Simulation summary

We ran r2SCAN-D4//ωB97X-D3(BJ) on the gas-phase reaction HfCpCl3 + SiF(OSiH3)3 → HfCpCl2F + SiCl(OSiH3)3 (second reactant: a molecular model of a fluoride; surface modeled: silica) (remark: not checked against measurements) and found that its ΔH_rxn at 298 K is 32.4 kJ mol⁻¹.
We ran PBEsol ΔSCF on r2SCAN+rVV10 geometries on a surface Al atom (bonded to 3 O, and to O of the adsorbate; 0.3 Å above the adsorbate-free surface's top heavy atom) beside intact adsorbed SiMe3(OMe) on clean α-Al2O3(0001) surface (adsorption density 0.73 nm⁻²) (remark: its lab check passed, but had no case like this; its calibration, in a metal, may not carry over; at best metastable, as a reacted form is lower) and found that its Al 2p3/2 XPS binding energy referred to the vacuum level of the surface before adsorption and calibrated to a single measured peak is 78.34 eV.
When wurtzite GaN alloyed with Lu at 8.33% of the cation sites ((0001) film, equibiaxial strain -1%, one SQS realization (Ga44Lu4N48), lowest unconstrained path found for polarization switching in 48 f.u.) is calculated with r2SCAN+rVV10 (remark: not checked against measurements), the polarization switching barrier is 112.2 meV per formula unit.
When Ir at the Ga position (Ir_{Ga}) in gallium mononitride (GaN) is calculated with r2SCAN with HSE06 band edges, the highest stable charge state is 2 e and the lowest stable charge state q is -1 e.
We ran LAK on r2SCAN geometries on an O atom (bonded to 2 In and 1 Ga; to 1 In and 1 Ga without the defect; 3.53 Å from the defect) at interstitial H (charge +1; as a hydroxyl; nearest metals Zn at 2.4 Å, In at 2.6 Å, In at 2.7 Å, Zn at 2.9 Å and Zn at 3.0 Å) in amorphous InGaZnO4 (cooled at 3 K/ps) (remark: such values missed their lab check; a learned potential made the glass) and found that its ¹⁷O NMR quadrupolar coupling parameter C_Q is -4.15 MHz.
We ran RPBE//rev-vdW-DF2 on the reaction Ni(tmeda)Cl2* → Ni(CH3N(CH3)CH2CHN(CH3)CH3)Cl2* + H* on Al/Ni-terminated NiAl(110) (tmeda: tetramethylethylenediamine) (remark: may be bound too weakly, as this method favours another spin) and found that its activation energy (E_a) relative to the adsorbed reactant state is 2.63 eV and its transition-state level on the energy profile, with the gas-phase reactant as zero is 2.55 eV.
We ran PBE0-D3(BJ)//ωB97X-D3(BJ) on ion-pair production in the gas phase (e + Re(OH)3 → Re(OH)2⁺ + OH⁻ + e) (remark: not checked against measurements; includes a large, rough spin-orbit shift; a ground state's spin is unsure) and found that its thermochemical threshold at 0 K is 10.02 eV.
We ran HSE06 + Boltzmann transport with a constant mean free path on SrMgIn3 in I-4m2 (r2SCAN structure) (remark: the same calculation in r2SCAN missed its lab check; so anisotropic that a polycrystal's value can lie far from the mean) and found that its low-field Hall coefficient R_0 for H ∥ a at T = 295 K is -0.836 ×10⁻¹⁰ m³/C, its ordinary weak-field Hall coefficient at 295 K with the field along the c axis (negative for electron-like carriers) is -0.629 ×10⁻¹⁰ m³/C and its orientation-averaged normal Hall coefficient at 295 K (low field, negative for n-type conduction) is -0.767 ×10⁻¹⁰ m³/C.